First-principles data

1. cobalt aluminide (space group R-3m), (10-10) slab, 5.4 Å film: PBEsol average nearest-neighbour interatomic distance 2.377 angstrom, film thickness measured between the outermost atomic centers 4.670 angstrom, shortest interatomic distance d_min 2.327 angstrom